Computed values

ordered In0.5Ga0.5N in P3m1, trigonal, uniaxially strained by -1% along [0001]; PET-OMAD-S (machine-learned potential); energy relative to the unstrained cell 1.085 meV/atom; uniaxial stress, positive in tension -2.544 GPa
D03 Fe3Ga; DFT-LDA; density of states within about 0.2 eV of the Fermi level 0.948 states/eV per atom; mean Fermi velocity 2.151 10⁵ m/s; spin polarisation near the Fermi level -9.45 %; largest spin moment on one atom 2.308 μB [experimental value: ordered moment = 1.5 μB (for Fe, 298 K, site A)]
ruthenium silicide (Ru2Si3) in I4/mmm, tetragonal; MACE-MPA-0 (machine-learned potential) (remark: without LO-TO splitting); highest zone-center phonon frequency 343 cm⁻¹
gold indium tin antimonide (Au2In2SnSb) in R3m, rhombohedral; r²SCAN; density of states within about 0.2 eV of the Fermi level 0.306 states/eV per atom; Drude plasma energy (mean over directions) 5.740 eV; Drude plasma energy (in the basal plane) 5.827 eV; Drude plasma energy (along c) 5.563 eV; resistivity times mean free path, ρλ (mean over directions) 15.47 10⁻¹⁶ Ω m²; resistivity times mean free path, ρλ (in the basal plane) 15.09 10⁻¹⁶ Ω m²
gold calcium bismuth antimonide (Au4Ca4Bi3Sb) in P-43m, cubic; GGA-PBEsol; bulk modulus 61 GPa
epsilon-TaN in P-62m, hexagonal, +0.8% isotropic strain within the (0001) plane; r²SCAN; lowest optical phonon at the zone centre (negative if imaginary) 147.8 cm⁻¹
La3TeS2 in P-3m1, trigonal; HSE; elastic constant C33 104.6 GPa; elastic constant C44 59.16 GPa; Poisson's ratio (Hill average) 0.288; longitudinal speed of sound in a polycrystal 4.532 km/s; transverse speed of sound in a polycrystal 2.472 km/s; elastic Debye temperature 271.0 K
tantalum niobium tin selenide (Ta2NbSn3Se6) in P-62m, hexagonal; MACE-MPA-0 (machine-learned potential); formation energy -0.6 eV per atom
In4GaP3Sb2 in R3m; PET-OMAD-S (machine-learned potential); bulk modulus 53 GPa
MgAg2SiS4 in I-4, tetragonal; HSE; lowest optical phonon at the zone centre (negative if imaginary) 37.14 cm⁻¹
K2NaLiZn2Se4 in C222; GW (G₀W₀@PBEsol); calculated smallest direct gap 2.722 eV
intermetallic Mo6IrPt in P4/mmm, tetragonal; HSE; calculated band gap 0.0 eV
silver iron lead sulfide (Ag2FePbS4) in Fmm2, orthorhombic; vdW-DF-C09; density of states within about 0.4 eV of the Fermi level 0.478 states/eV per atom; largest spin moment on one atom 2.599 μB
barium cadmium platinum oxide (BaCdPt2O6) in Amm2, orthorhombic; r²SCAN; formation energy -1.2 eV per atom
indium gallium antimonide (In5GaSb6) in P-4m2, tetragonal; GGA-PBEsol (remark: without LO-TO splitting); highest zone-center phonon frequency 197 cm⁻¹
Cu2GeTe3 in Cm, monoclinic; GGA-PBEsol; density of states within about 0.4 eV of the Fermi level 0.235 states/eV per atom
CdCo3O4 in P-4m2; MS1 (remark: not the ground state); density of states within about 0.2 eV of the Fermi level 0.081 states/eV per atom; spin polarisation near the Fermi level 89.65 %; largest spin moment on one atom 2.659 μB
Sr5MgSeS5 in Cm, monoclinic; HSE (remark: doubtful: it includes the strain energy of another functional's geometry); energy of mixing from Sr5MgS6 and Sr5MgSe6 in the C2/m structure 3.728 meV/atom
KGaO2 in I-42d; HSE; density 3.815 g/cm³; mean distance to the nearest neighbour 2.065 Å; lattice constant a 5.632 Å; lattice constant c 7.731 Å; mean distance from the K site to its 4 nearest neighbours 2.713 Å [experimental value: KGaO2 (Pbca): density = 3.78 g/cm³]
MnPdNi2 in P4/mmm; r²SCAN; lowest optical phonon at the zone centre (negative if imaginary) 166.6 cm⁻¹
ordered Ba0.5Sr0.5Al1.5Ga0.5O4 in P3, trigonal; rMS-RPBEl (remark: doubtful); hole mass (harmonic mean over directions) 2.577 m_e
KAu2 in Imma; r²SCAN; formation energy -0.3 eV per atom
Mg2Al2S3Te2 in P-3m1, trigonal, under an applied pressure of 1.5 GPa; HSE06+D3; lowest optical phonon at the zone centre (negative if imaginary) 34.22 cm⁻¹
V3Zn in Pm-3n, on the lattice of V3Au; r²SCAN; density of states within about 0.2 eV of the Fermi level 0.844 states/eV per atom; spin polarisation near the Fermi level 4.40 %; largest spin moment on one atom 0.673 μB